Formula & Case & Method & Remark & Result \\
\hline
amorphous gallium-zinc oxide (5:1 Ga:Zn) & Ga atom (bonded to 4 O; 2.73 Å from the defect) at interstitial H (charge -1; as a hydroxyl; nearest metals Ga at 2.4 Å, Zn at 2.5 Å, Zn at 2.5 Å, Ga at 2.6 Å and Ga at 2.7 Å) & LAK on r2SCAN geometries & such values missed their lab check; a learned potential made the glass; metals trap two of the electrons; includes a lasting rearrangement of the glass & ⁷¹Ga C_Q 14.3 MHz \\
amorphous indium-gallium oxide (1:5 In:Ga) & Ga atom (bonded to 4 O at 1.82 to 1.89 Å), non-defective cell, melt-quench realization 5 & HSE06 on r2SCAN geometries & such values missed their lab check; a learned potential made the glass & ⁷¹Ga C_Q -18.7 MHz \\
amorphous oxide with a metal composition of In:Ga:Zn = 2:3:1 & Ga atom (bonded to 4 O at 1.79 to 1.89 Å), non-defective cell, melt-quench realization 8 & HSE06 on r2SCAN geometries & such values missed their lab check; a learned potential made the glass & ⁷¹Ga C_Q 17.2 MHz \\
amorphous oxide with a metal composition of In:Ga:Zn = 1:1:2 & Ga atom (bonded to 4 O at 1.80 to 1.91 Å), non-defective cell, melt-quench realization 7 & r²SCAN & such values missed their lab check; a learned potential made the glass; the sign means little, as η is near 1 & ⁷¹Ga C_Q -18.7 MHz; electric-field-gradient (EFG) asymmetry η 0.96 \\